Q: What does HSE06 give for the (100) surface of BaAgSeF (space group P4/nmm) (ending in BaAgSeF over BaAgSeF, from the bulk band edges)?
A: The electron affinity is 2.2 eV.

Task: estimate the r²SCAN with HSE06 band edges result for the silicon vacancy in gittinsite (CaZrSi$_2$O$_7$).
Answer: transition level above valence band (0/-1) 2.52 eV, transition level below conduction band (0/-1) 4.08 eV, transition level above valence band (-1/-2) 2.71 eV, transition level below conduction band (-1/-2) 3.89 eV, transition level above valence band (-2/-4) 3.35 eV and transition level below conduction band (-2/-4) 3.25 eV

Task: estimate the DD-RSH-CAM result for the oxygen vacancy in tetragonal yttrium orthophosphate (remark: further charges may be stable).
Answer: transition level above valence band (+2/0) 4.54 eV, transition level below conduction band (+2/0) 5.50 eV, transition level above valence band (0/-1) 8.47 eV and transition level below conduction band (0/-1) 1.57 eV

Task: estimate the r2SCAN result for a Bi$_4$O$_7$(1 0 0) slab (space group P$\bar{1}$, #2) (terminated by half a plane of Bi$_2$O$_2$ over BiO$_2$, from the bulk band edges).
Answer: electron affinity 3.5 eV